Calculated properties

Within rVV10, Pt_i^0 in Pt3S2Se2Te2 (#12) (27 atoms per supercell) is found to have a density of states within about 0.4 eV of the Fermi level of 0.340 states/eV per atom.

Au4RhSc5 (#123) was studied in MS0 (remark: doubtful: it includes the strain energy of another functional's geometry), where its formation energy equals -0.99 eV per atom.

Within HSE06, Ge_Mo in molybdenum phosphide (MoP) (#156) (1 out of 18) is found to have a density of states within about 0.4 eV of the Fermi level of 0.324 states/eV per atom.

Within WC, Re_Mo in D019 Co3Mo (25% Re-doped) is found to have a density of states within about 0.4 eV of the Fermi level of 0.960 states/eV per atom, a spin polarisation near the Fermi level of 0.64 %, a net spin moment of the cell of 3.098 μB and a largest spin moment on one atom of 0.316 μB.

The (110) surface plane of Ir4Sc5Mg (#123) (d_slab = 6.6 Å) was studied in r2SCAN+D3(BJ), where its work function equals 3.92 eV.

Within r²SCAN, the (001) surface plane of GaCuOS (#14) (d_slab = 5.9 Å) is found to have a surface energy of 0.69 J/m².

Within GGA-PBEsol, the (001) surface plane of wolframite-type magnesium molybdate (#13) (d_slab = 4.9 Å) is found to have an electron affinity of 4.01 eV.

Pb substituting for As (site 1 of 2) in Sc4As3Te (P63/mmc) (1 in 18) was studied in GGA-PBEsol, where its substitution energy equals 2.57 eV.

Within GGA-PBEsol, Sn_Al in AlInScN3 (#10) (1 out of 4) is found to have a substitution energy of 3.37 eV.

Sn_Sb (site 1 of 2) in ordered In0.75Ga0.25Sb (#5) (1 out of 12) was studied in GGA-PBEsol, where its density of states within about 0.4 eV of the Fermi level equals 0.431 states/eV per atom.

Within vdW-DF2, Al3CoMn2 (#123) is found to have a density of states within about 0.4 eV of the Fermi level of 0.534 states/eV per atom, a spin polarisation near the Fermi level of -23.66 % and a largest spin moment on one atom of 2.253 μB.

Within r²SCAN, ZnCd5S4Se2 (#25) is found to have a hole mass (harmonic mean over directions) of 0.331 m_e.

Within GGA-PBEsol, Zr substituting for Ti in a sheet of TiS2 (1 in 12) is found to have a lattice constant a of 3.377 Å, a height between the outermost atoms of 2.904 Å, a mean distance from the doped site to its 6 nearest neighbours of 2.515 Å and a change in area per atom of 1.592 %.

Ga_Zr in scheelite zirconium germanate (1 out of 8) was studied in GGA-PBEsol (remark: doubtful: the moment doesn't fit the electron count, so bands are partly filled on this k-mesh), where its net spin moment of the cell equals 0.552 μB and its largest spin moment on one atom equals 0.023 μB.

Pd substituting for Ca in cubic CaSiO3 perovskite (Pm-3m) (1 in 8) was studied in LMBJ, where its net spin moment of the cell equals 2 μB and its largest spin moment on one atom equals 1.538 μB.

Within rVV10, Sn2NbTaS4Se4 (#2) is found to have a formation energy of -0.65 eV per atom.

B_Co^0 in Co2Rh3La2B4 (#69) (33 atoms per supercell) was studied in GGA-PBEsol, where its density of states within about 0.4 eV of the Fermi level equals 0.385 states/eV per atom.

A (100) film of Zn4Ni2Y (about 10 Å thick, orientation given in the ordered crystal's axes, with mercury in place of the outermost zinc) was studied in LDA (remark: doubtful), where its density of states within about 0.2 eV of the Fermi level equals 0.676 states/eV per atom.

Within r2SCAN+SOC, Al_Ga (4-fold site) in Ga7Ir2Sc (#69) (1 out of 21) (remark: doubtful: it includes the strain energy of another functional's geometry) is found to have a substitution energy of -0.29 eV.

Within r²SCAN, V_Sb^0 in GaBa6Sb2 (#157) (relative to the pure elements, supercell of 27 atoms) is found to have a formation energy of 3.88 eV.

Within rev-vdW-DF2, GeAs2Te4 (#12) is found to have a volume of 27.8 Å³ per atom.

Gd_Sr in tetragonal strontium molybdate (1 out of 4) was studied in GGA-PBEsol, where its substitution energy equals 0.10 eV.

The (100) surface plane of NbYSi (#129) (d_slab = 5.9 Å) was studied in HSE06, where its density of states within about 0.2 eV of the Fermi level equals 0.905 states/eV per atom.

Within SevenNet-l3i5 (machine-learned potential), V6CrMo4In (Imm2) is found to have a volume of 14.6 Å³ per atom.

The (110) surface plane of Al2Sr3Ge4 (#12) (d_slab = 11.8 Å) was studied in r2SCAN+D3(BJ), where its surface energy equals 0.95 J/m².

Ru_As^0 in Ru2CsAs2 (#139) (relative to the pure elements, supercell of 25 atoms) was studied in SevenNet-l3i5 (machine-learned potential), where its formation energy equals 3.48 eV.

A (110) film of thorium monoselenide (ThSe) (t ≈ 10 Å, outermost Th atoms replaced with Hf) was studied in HSE06, where its work function equals 3.06 eV.

Within WC, Zn_Ge^0 in ZnRb2Ge (#63) (relative to the pure elements, supercell of 32 atoms) (remark: doubtful: it includes the strain energy of another functional's geometry) is found to have a formation energy of 1.90 eV.

Within HSE06, V_Ba^0 in ordered Ba0.25Ca0.75Se (#123) (32 atoms per supercell) is found to have a computed widest gap near the Fermi level of 3.088 eV and a computed gap between filled and empty levels of 0.000 eV.

V_O^0 (site 1 of 2) in In2MgGeO6 (#146) (40 atoms per supercell) was studied in GW (G0W0 from r2SCAN), where its computed widest gap near the Fermi level equals 3.072 eV and its computed gap between filled and empty levels equals 3.072 eV.

Within LDA, K substituting for Rb (4-fold site) in Rb2PdO2 (Cmc21) (1 in 12) (remark: doubtful: it includes the strain energy of another functional's geometry) is found to have a substitution energy of -0.15 eV.

Within HISS, the (100) surface plane of AgAu2 (#62) (d_slab = 11.6 Å) (remark: doubtful: the k-mesh, or the interpolation on it, may be too coarse) is found to have a work function of 4.56 eV.